Computed values

Q: What does r2SCAN+SOC give for Sr2Sb2O5 [Pnma, no. 62]?
A: The valence spin splitting is 0.00 meV, the valence spin splitting coefficient α is 0.00 eV Å, the conduction spin splitting is 0.00 meV and the conduction spin splitting coefficient α is 0.00 eV Å.

Task: estimate the r2SCAN+SOC result for C11H16O2 [P21].
Answer: valence spin splitting 1 meV and conduction spin splitting 0.00 meV

Q: What does r2SCAN+SOC give for Tl6SBr4 [P4/mnc, no. 128]?
A: The valence spin splitting is 0.00 meV, the valence spin splitting coefficient α is 0.00 eV Å, the conduction spin splitting is 0.00 meV and the conduction spin splitting coefficient α is 0.00 eV Å.

Q: What does r2SCAN+SOC give for Bi2MgTiO6 [P4mm]?
A: The valence spin splitting is 3 meV, the valence spin splitting coefficient α is 0.10 eV Å, the conduction spin splitting is 14 meV and the conduction spin splitting coefficient α is 0.40 eV Å.

Task: estimate the r2SCAN+SOC result for SrLa4Al4TiO15 [Pmma, no. 51].
Answer: valence spin splitting 0.00 meV, valence spin splitting coefficient α 0.00 eV Å, conduction spin splitting 0.00 meV and conduction spin splitting coefficient α 0.00 eV Å

Q: What does r2SCAN+SOC give for stannite Ag2CdGeSe4?
A: The valence spin splitting is 0.00 meV, the valence spin splitting coefficient α is 0.14 eV Å, the conduction spin splitting is 1 meV and the conduction spin splitting coefficient α is 0.27 eV Å.

Q: What does r2SCAN+SOC give for Na2LiBi [P63/mmc, no. 194]?
A: The valence spin splitting is 0.00 meV, the valence spin splitting coefficient α is 0.00 eV Å, the conduction spin splitting is 0.00 meV and the conduction spin splitting coefficient α is 0.00 eV Å.

Task: estimate the r2SCAN+SOC result for Na2Mg(SeO4)2·2H2O [P-1, no. 2].
Answer: valence spin splitting 0.00 meV, valence spin splitting coefficient α 0.00 eV Å, conduction spin splitting 0.00 meV and conduction spin splitting coefficient α 0.00 eV Å